Computed values

transition-state theory on rev-vdW-DF2//r²SCAN+rVV10 run on methylated a-SiO2 (SiOCH model) with 2.8 Si-CH3 and 1.4 OH per nm², methanethiol adsorbed, 10 Pa gas pressure, 1.45 nm² cell (remark: not checked against measurements; one patch of a glass that a learned potential made; the slab may have a lower form) finished: log10 of the equilibrium fractional coverage by the intact molecule, ignoring reactions (250 °C) = -6.9